compound	space group	case	theory	remark	result
dissociation of adsorbed RhCl(CO)₂ into adsorbed RhCl(CO) and CO on the Al/Rh-terminated RhAl(110) surface bearing 5.9 CH₃ per nm²	-	supercell area of 1.01 nm²	optB88-vdW//rev-vdW-DF2	the same calculation in rev-vdW-DF2 missed its lab check on clean surfaces' barriers; it may split as it lands	Ea from the adsorbed reactant 0.37 eV
the aqueous cleavage of the Sc-N bond of Sc(OH)F(H2O)-NHSc(OH)2(H2O) (a cluster model of ScN) by H2O2 (keeping its O-O bond)	-	3 further explicit waters, etchant at 1 mol/L, a path on which the metal first binds the new group	ωB97M-V/SMD//B3LYP-D4	this method missed its lab check; includes the metal's uptake of water; the metal may hold too few waters; forms with a further bridge, which can be much lower, were left out	E_elec(RC) rel. to isolated reactants -159.5 kJ/mol; electronic energy of the first transition state (Sc–O bond formation with hydrogen transfer) with respect to the isolated reactants -128.2 kJ/mol; ΔEel of the intermediate vs. separated reactants (scissile bond intact, new non-aqua ligand on the metal) -170.7 kJ/mol; E_elec(TS2, Sc–N breaking and H transfer) − E_elec(separated reactants) -114.4 kJ/mol; electronic energy of the exit-channel complex relative to the separated-reactant asymptote -215.9 kJ/mol
osmium	P6₃/mmc	vacancy-assisted vanadium migration, occupying the Os lattice site, associated with a missing Os atom	optB86b-vdW on r2SCAN geometries	the same calculation in r2SCAN missed its lab check on differences between solutes	activation energy for diffusion including vacancy formation, thermal equilibrium vacancies 6.34 eV; Q at fixed vacancy concentration 3.03 eV
zirconium silicate	I4₁/amd	H–H defect pair (Hᵢ–Hᵢ), charge +1, spin 1/2, about C1 symmetry, nucleus: O with 1 Si at 1.61 Å and 2 Zr at 2.16 to 2.21 Å, 2.16 Å from the atom with the most spin	HSE06	this charge is never the stable one	¹⁷O principal hyperfine coupling constant (smallest in magnitude) -2.45 MHz; ¹⁷O principal hyperfine coupling constant (middle by magnitude) 4.17 MHz; principal component of A(¹⁷O) with the largest absolute value 4.62 MHz; core spin-polarisation contribution to A_iso(¹⁷O) 0.99 MHz
HfZrO4	Pc	F on O's site next to Ta on Hf's site, polar orthorhombic phase, Hf and Zr in alternate (001) planes, charge -1, spin 1/2, on the O site with 2 Hf and 2 Zr at a mean 2.19 Å, about C1 symmetry, nucleus: Zr with 6 O at 1.99 to 2.29 Å and 1 F at 2.33 Å, 3.88 Å from the atom with the most spin	DD-PBE0 on HSE06 geometries	hardly checked against measurements for such a metal; this charge is never the stable one; the isotropic part lacks core polarization	axial hyperfine parameter b of ⁹¹Zr (defined by A∥ = a + 2b) -0.85 MHz
bare diamond(001) surface, 2×1 reconstructed	-	neutral Sn atom on C's site, 1.01 nm² supercell	r2SCAN+rVV10	this method missed its lab check; includes a rearrangement of the surface; its electronic state is in doubt	E(layer 3, under a dimer row) − E(layer 9) -3.05 eV; E(layer 6) − E(layer 9) -0.20 eV
magnesium oxide	-	B–Li defect pair (BMg–LiMg), charge -1, spin 1/2, about Cs symmetry, nucleus: O with 1 B at 1.51 Å, 4 Mg at 2.07 to 2.33 Å and 1 Li at 2.13 Å, 1.51 Å from the atom with the most spin, mean of 2 alike	HSE06	-	isotropic hyperfine interaction with the oxygen-17 nucleus -61.5 MHz; anisotropic ¹⁷O hyperfine coupling constant b (A∥ = a + 2b) -7.05 MHz; ¹⁷O quadrupolar coupling constant CQ -4.58 MHz; nuclear quadrupole coupling asymmetry η 0.21; site spin magnetisation (Voronoi-cell integration) 0.047 electrons; s contribution to the site's PAW-sphere spin magnetisation 0.006 electrons
the reaction Rh(MeCp)* + O* → Rh(cyclo[C(CH2)CHCHCHCH])* + OH* on Rh(100)	-	-	r2SCAN+rVV10//rev-vdW-DF2	this method puts whole depositions too far uphill; a ligand is bound by another atom than usual; an adsorbate's ring lies on the surface, and has nearly left its metal	reaction energy relative to isolated adsorbed species, without coadsorbate interactions -0.47 eV
hafnon (hafnium silicate)	-	La–P defect pair (LaHf–PSi), most stable geometry for each charge state	HSE06	not checked against measurements	relaxation volume of the defect with charge -2, electron chemical potential at the VBM 23.1 Å³; charge-state -2 relaxation volume, Fermi level pinned to the conduction band edge 15.2 Å³; biaxial strain coefficient of the formation energy ((001) plane, tensile strain positive) in charge state -2, Fermi energy at the valence-band maximum -366 meV/%; minimum ∂E_form/∂ε over orientations, uniaxial tension along [100] with lateral relaxation, charge state -2, Fermi level at Ev -175 meV/%; max ∂E_form/∂ε for [100] uniaxial stress, tension positive, maximum taken over orientations, charge state q = -2, εF = VBM -174 meV/%
gaseous HfCl2(OMe)2	-	name: dichlorodimethoxohafnium	CCSD(T)//ωB97X-D3(BJ)	not checked against measurements	vertical ionisation energy (VIE) 10.86 eV; ionization energy (adiabatic) 10.25 eV; EA_ad 0.13 eV; vertical detachment energy (VDE) of the anion 1.87 eV
RuCl₂(CO)₃* → RuCl₂(CO)₂* + CO* on C₂H₅-precovered Ru(0001) (3.9 C₂H₅/nm²)	-	supercell area of 1.02 nm²	harmonic transition-state theory on optB88-vdW//rev-vdW-DF2	the same calculation in rev-vdW-DF2 missed its lab check on clean surfaces' barriers; may be too fast, as any rise to the separated fragments isn't counted	lg(k_fwd/s⁻¹) at 200 °C 7.7; lg(k_fwd/s⁻¹) at 300 °C 8.6; lg(k_fwd/s⁻¹) at 400 °C 9.2; log10 of the probability of reaction per impinging gas molecule at 300 °C, provided the layer does not block it 0.0
reaction Hf(CH3)2Cp2* + H* → Hf(CH3)2(Cp)* + CpH* on Hf/N-terminated HfN(100)	-	-	harmonic transition-state theory on rev-vdW-DF2	this method missed its lab check on barriers; an adsorbed state has a lower form, perhaps behind a barrier; the saddle is only one stage's, and another may be higher; a lower minimum lies just before the saddle; DFT didn't follow the whole path	common logarithm of the rate constant of the forward reaction in s⁻¹ per site, at 200 °C and unit coverages -2.4; common logarithm of the rate constant of the forward reaction in s⁻¹ per site, at 300 °C and unit coverages -0.1; common logarithm of the rate constant of the forward reaction in s⁻¹ per site, at 400 °C and unit coverages 1.5
gaseous VOF2	-	name: difluorooxovanadium	G0W0@ωB97X-D3(BJ)//ωB97X-D3(BJ)	not checked against measurements	negative of the energy of occupied level 7 relative to vacuum, counted from the highest, degenerate levels grouped 16.6 eV; negative of the energy of occupied level 8 relative to vacuum, counted from the highest, degenerate levels grouped 29.4 eV; negative of the energy of occupied level 9 relative to vacuum, counted from the highest, degenerate levels grouped 36.4 eV
aqueous hydrolysis of the silicon model compound Si(SiH₃)F₂-SiH₃ at the Si-Si bond	-	6 additional explicit water molecules, pure water, associative mechanism	PBE0-D3(BJ)/SMD//B3LYP-D4	this method missed its lab check; the change with temperature is unreliable	log10 of the per-bond transition state theory rate in s⁻¹ at 80 °C in pure H2O 2.2; log10 of the per-bond transition state theory rate in s⁻¹ at 160 °C in pure H2O 2.5
W substituting for Hf next to a S vacancy in free-standing monolayer 1T-HfS₂	-	-	r2SCAN+rVV10 with spin–orbit coupling	such values missed their lab check	acceptor ionization energy (0/-1) 1.66 eV; (0/-1) thermodynamic transition level below the conduction band edge -0.10 eV; position of the 0/-1 defect transition level relative to E_vac -4.98 eV
a-Si:H with 10 at.% H (H₁₂Si₁₀₈ model)	-	reaction Si-H + NH3 → Si-NH2 + H2 of one molecule with one Si-H bond, at one representative 1.5 Å bond, attacked Si with bond lengths Si–H 1.50 Å and Si–Si 2.35, 2.36 and 2.36 Å, leaving H bonded to 1 Si	transition-state theory on r2SCAN+rVV10	not checked against measurements; a learned potential made the glass; may be several orders of magnitude too high; the highest of 2 saddles; no tunnelling or back reaction	log₁₀ k (k in s⁻¹, from the reactant complex, 25 °C) 9.2
diamond(100)-(2×1), with one H on each dimer atom	-	etch step (*C)2(*CH)CH + H2O(g) → (*C)(*CH)CH(OH) + *CH (H2O breaking the C-C back bond), 1.01 nm² cell	r2SCAN+rVV10	this method missed its lab check on barriers	activation energy Ea with respect to the adsorbed reactant state 5.11 eV; relative TS energy (separated reactants = 0) 4.97 eV; reverse barrier 1.48 eV; overall Ea (max. rise from any state to a later state) 5.11 eV
diamond cubic Si	Fd-3m	Ga on Si's site next to S on Si's site, net spin 0 μB at charge +1 and 1 μB at charge 0	HSE06	-	(+1/0) thermodynamic transition level above the valence band edge 0.97 eV; donor ionization energy (+1/0) 0.17 eV
monoclinic HfO₂(-111), initially bare, with O replaced by 2 Br at 0.8 per nm²	-	recoil ejection of HfBr2 from the surface, collective kick of the HfBr₂ unit (shared ligands in) along the surface normal, outward, 5 Hf–O and 3 Br–Hf bonds to the surface, Hf at −1.98 Å relative to the highest atom, 1.31 nm² cell, 0 K	r2SCAN molecular dynamics	not checked against measurements	estimated asymptotic outward kinetic energy of HfBr₂O for an initial recoil energy of 18.18 eV 0.58 eV; estimated asymptotic outward kinetic energy of HfBr₂O for an initial recoil energy of 19.62 eV 1.81 eV; estimated asymptotic outward kinetic energy of HfBr₂O for an initial recoil energy of 27.57 eV 8.50 eV
first intermediate in the aqueous cleavage of the Si-Si bond of SiF3-SiH3 (a cluster model of silicon) by F⁻ with NH4⁺	-	3 further explicit waters, etchant at 1 mol/L, its parts already together, associative path; at this point: adduct	B3LYP-D4/C-PCM	-	silicon–silicon separation along the bond to the leaving group 2.345 Å
hydroxylated wurtzite ZnO(0001), with 5.6 bridging OH per nm²	-	reaction O-Sn(OMe)3* + H2O → O-Sn(OH)(OMe)2* + MeOH (co-reactant's ligand exchange; following O-H* + Sn(OMe)4 → O-Sn(OMe)3* + MeOH; the grafted Sn is bonded to one O and one OH of the surface), 1.08 nm² cell	r2SCAN+rVV10	the polar slab has an unscreened field	ZPE(TS) − ZPE(adsorbed state) -0.13 eV; ΔZPE of the transition state relative to the separated reactants 0.00 eV; change in the pre-reaction adsorption energy on including ZPE 0.13 eV; difference in zero-point energy between the separated products and the separated reactants (products minus reactants) 0.05 eV
MoCp(CO)2(NO) adsorbed on Mo(110) precovered with 9.1 CO per nm²	-	supercell area of 1.75 nm²	rev-vdW-DF2	this method missed its lab check on clean surfaces; an adsorbed state may be short-lived; it may split as it lands	change in adsorption energy relative to the clean surface (positive = weaker binding) 1.13 eV
the aqueous reaction NH2OH + SiH2(GeH3)2 → SiH(GeH3)2(ONH2) + H2	-	undissociated molecules at 1 mol/L in pure water, no explicit solvent	ωB97M-V/C-PCM//B3LYP-D4	checked against only a few measurements	reaction Gibbs energy ΔrG at 25 °C -41.8 kJ/mol
strontium fluoride	Fm-3m	fluorite, sheared on the (001) plane in the [100] direction, all other stresses relaxed to zero	r2SCAN	-	lowest phonon frequency at 21% shear strain (small-supercell wavevectors, translational modes excluded, negative if imaginary) 1.87 THz; lowest phonon frequency at 24.5% shear strain (small-supercell wavevectors, translational modes excluded, negative if imaginary) 1.05 THz